Computed values

According to optB88-vdW, YTi2Ir2 (space group Fmmm) has a volume per atom of 19.3 Å^3/atom. At the GGA-PBEsol level, Pb2HfTiO6 (space group Imm2, orthorhombic) shows a volume per atom of 14.0 Å^3/atom.